Calculated properties

an adlayer of Cp on N/Ti-terminated TiN(100) (1.07 nm² cell) was studied in rev-vdW-DF2, where its work function (3.7 per nm²) equals 4.69 eV and its mean Bader charge per adsorbate (3.7 per nm²) equals -0.52 e.

an H interstitial near the interface of fully strained Al$_{0.25}$Ga$_{0.75}$N on GaN(0001) (2.5 Å into the Al0.25Ga0.75N from interface 1, the Ga face, (0001), of GaN against Al0.25Ga0.75N, bonded to 1 N at charge +1, bonded to 3 Ga at charge -1) was studied in hybrid DFT (HSE06) (remark: one site in one model), where its net spin moment (charge state -1) equals 0.00 μB, its length of the H atom's shortest bond, to Ga (charge state -1) equals 1.827 Å and its intrinsic atomic orbital (IAO) charge of the H atom (charge state -1) equals -0.25 e.

Within rev-vdW-DF2, a pseudomorphic Ti overlayer on Rh(110) (remark: the same calculation in r2SCAN+rVV10 missed its lab check on wetting) is found to have an energy per atom to add monolayer 1 from the unstrained bulk metal (negative if it wets) of -1.52 eV, an energy per atom to add monolayer 2 from the unstrained bulk metal of 0.40 eV, an energy per atom to add monolayer 3 from the unstrained bulk metal of -0.06 eV, a change in surface energy from the first monolayer, against the bulk metal of -2.37 J/m², a binding energy per atom of the first monolayer against free atoms (positive if bound) of 6.90 eV and an energy per atom to bury the first monolayer under the substrate's top layer of -0.48 eV.

Within rev-vdW-DF2, H adlayer on the Al-terminated Al$_{3}$Ta(110) surface (surface cell area 1.4 nm²) (remark: not checked against measurements; the surface itself rearranges) is found to have a mean formation energy per adsorbate (15.1 per nm², against H2(g)) of -0.12 eV, a mean formation energy per adsorbate (17.2 per nm², against H2(g)) of -0.10 eV and a mean formation energy per adsorbate (23.7 per nm², against H2(g)) of -0.01 eV.